1. AlGa3AsSb3 (P3m1), +2% biaxial strain in the (0001) plane: DFT-PBEsol theoretical band gap 0.0 eV
2. SnWO4 (Pnna), [001], [100] shear strain component = +1.5%: AK13 theoretical band gap 1.8 eV; vs experiment: unstrained SnWO4 (α, orthorhombic, Pnna): band gap = 1.7 eV
3. GaMg3N3 (P63/mmc): OFR2 theoretical band gap 0.4 eV
4. Cr2Ta3 (I4/mmm): WC theoretical band gap 0.0 eV
5. SnPtU (P-62m), +1% uniaxial deformation along [1-100]: DFT-HSE06 theoretical band gap 0.0 eV
6. silica (SiO2) (I4/m), constrained to the GeO2 lattice: DFT-HSE06 theoretical band gap 5.7 eV; vs experiment: unstrained SiO2 (amorphous, fused silica): band gap = 9.0 eV (298 K)
7. dolomite-type CdMgC2O6 (R-3), -4.5% uniaxial deformation along [11-20]: DFT-PBEsol theoretical band gap 3.7 eV
8. Ti2YS4I (P4/mmm), (001)-plane biaxial strain: -3%, cell clamped out of plane: LAK theoretical band gap 0.0 eV
9. wurtzite CdSe (P63mc), -2.4% uniaxial strain along [1-100]: DFT-HSE06 theoretical band gap 1.5 eV; vs experiment: unstrained CdSe (P63mc): band gap = 1.7 eV (300 K)
10. PuNaCO5 (P63/mmc): PBEsol+SOC theoretical band gap 0.6 eV
11. Al5N3Sb2 (I4/mmm): DFT-HSE06 theoretical band gap 0.0 eV
12. SnOs2Zr (Fm-3m): SCAN theoretical band gap 0.7 eV
13. C5H9NSe3S (P1): LC-ωPBE theoretical band gap 7.6 eV
14. Al2In4P3Sb2As (R3), under biaxial strain of -0.75% in the (10-10) plane: GW (G₀W₀@r2SCAN) theoretical band gap 0.5 eV
15. TiBi2CaO6 (R3): DFT-PBEsol theoretical band gap 2.8 eV
16. ZrCr2S4 (C2/m), spin-unpolarized: vdW-DF2 theoretical band gap 0.0 eV
17. Ta5Mo2 (R-3m): EV93 theoretical band gap 0.0 eV
18. CdMgSe2 (Cm): r2SCAN0 theoretical band gap 3.4 eV
19. ZnAl2S2TeSe (P1): PBEsol+D3(BJ) theoretical band gap 2.0 eV
20. C17H15PO4 (P1): HSE06+D3(BJ) theoretical band gap 3.9 eV
21. C40 titanium disilicide (P6222), under biaxial strain of -2% in the (10-10) plane: HISS theoretical band gap 0.0 eV; vs experiment: unstrained TiSi2 (face-centred orthorhombic, Fddd): band gap = 0 eV (a metal, no gap)
22. In2BiLaO6 (Pmn21): DFT-r2SCAN theoretical band gap 3.4 eV
23. Pb5Se4Te (I4/mmm): DFT-r2SCAN theoretical band gap 0.6 eV
24. PtNiAl2 (Pm-3m): revTPSS theoretical band gap 0.0 eV
25. Pd2AsTe3 (P-3m1): WC theoretical band gap 0.0 eV
26. Zr2Sn (P63/mmc), on the lattice of Ti2Sn: mTASK theoretical band gap 0.0 eV
27. C6H4ClNO (P21), -2% biaxial strain in the (100) plane: r2SCAN+D4 theoretical band gap 0.8 eV
28. HgNa (R-3m): DFT-r2SCAN theoretical band gap 0.0 eV
29. MoPd8 (I4/mmm): r2SCAN-L theoretical band gap 0.0 eV
30. CaSrBa2Li4P4 (C2/m), +1.5% axial strain along [100] at fixed cross-section: DFT-HSE06 theoretical band gap 1.6 eV
31. GaRhU (P-62m): DFT (LDA) theoretical band gap 0.0 eV; vs experiment: band gap = 0 eV (ZrNiAl type, a metal, no gap)
32. C10H16N2O8Pd (P1), at 0.5 GPa: DFT-HSE06 theoretical band gap 4.4 eV